| Formula | Case | Theory | Height of Nb relative to the top atomic plane of the clean surface [Å] | off-centre displacement of the niobium atom [Å] | r(Nb–nearest Si) [Å] | r(Nb–nearest Ti) [Å] | QTAIM charge of Nb [e] | Maximum host-atom displacement [Å] |
|---|---|---|---|---|---|---|---|---|
| niobium replacing one titanium atom 2.8 Å below the C54 TiSi2(131) surface terminated by silicon and titanium | c > b > a cell setting | rev-vdW-DF2 | -2.82 | 0.00 | 2.58 | 3.12 | 0.72 | 0.05 |